Simulation summary

Calculations on H in an interstitial position in zinc selenide (ZnSe) (charge +1, C3v symmetry, local vibrational mode: the 2nd highest of 2, a bend or wag of H across its bond to Se, 2-fold degenerate) with PBEsol at r²SCAN's lattice yield a harmonic vibrational frequency (64-site supercell, single k-point) of 353 1/cm. Calculations on the reaction N-H* + HfCl4 → N-HfCl3* + HCl at a full inhibitor layer of trichloro(propyl)silane (bound by Si(nPr)Cl3 + H* → SiC3H7Cl2* + HCl; 2.6 per nm²) on amorphous Si3N4 with 4.3×10¹⁴ cm⁻² NH2 and 4.3×10¹⁴ cm⁻² NH (1.16 nm² surface unit cell, gas-phase pressure of 10 Pa) with transition-state theory on r²SCAN+rVV10 (remark: not checked against measurements; an unconfirmed saddle; its edge-sharing tetrahedra may be unusually reactive; one patch of a glass that a learned potential made; the slab has a lower form; with estimated vibrations) yield an Arrhenius Ea of the reaction from the adsorbed state at 250 °C of 2.04 eV, a log10 of the pre-exponential factor for the reaction from the adsorbed state in s⁻¹ at 250 °C of 13.1, a lg(k/s⁻¹) for the reaction starting from the adsorbed state, 250 °C of -6.5, a log10(k_−1/s⁻¹) for the reverse step at 250 °C of 4.0 and a log10 of the reactive sticking probability at 250 °C of -19.0.